DFT results

Within HSE06, a Sn5GeSe6(010) slab (space group #12) (18.7 Å film) (remark: doubtful: it includes the strain energy of another functional's geometry) is found to have a surface energy σ of 0.2 J m⁻².
Within N12, a thallium hexafluorogermanate(11-20) slab (space group #164) (11.6 Å film) (remark: doubtful: it includes the strain energy of another functional's geometry) is found to have a surface energy σ of 0.1 J m⁻².
an Al2Cu2Ni(010) slab (space group #8) (7.1 Å film) was studied in PBEsol, where its surface energy σ equals 1.9 J m⁻².
Within HSE06, an Al2Si2O7(010) slab (space group #12) (8.1 Å film) is found to have a surface energy σ of 1.2 J m⁻².
The (100) surface of Pd5Ag4 (space group I4/mmm) (4.2 Å film) was studied in EAM (force field), where its surface energy σ equals 1.5 J m⁻².
an In4S3Se3(100) slab (space group #5) (14.7 Å film) was studied in TM (remark: doubtful: it includes the strain energy of another functional's geometry), where its surface energy σ equals 0.4 J m⁻².
Within LDA, a PtPdSb2(10-10) slab (space group #164) (14.3 Å film) (remark: doubtful: it includes the strain energy of another functional's geometry) is found to have a surface energy σ of 0.9 J m⁻².
a TiSi2C3(11-20) slab (space group #156) (9.4 Å film) was studied in PET-MAD-S 1.6+D3(BJ) (machine-learned potential), where its surface energy σ equals 2.6 J m⁻².